Calculated properties

compound  symmetry  case  method  remark  result
monoclinic Cu2CdGeSeTe3  #8  -  HSE03+SOC  -  computed band gap 0.34 eV
tetragonal TiTaSb  #139  +5.4% [001]/[110] shear strain  HSE06 hybrid DFT  without LO-TO splitting  highest zone-center phonon frequency 253 cm⁻¹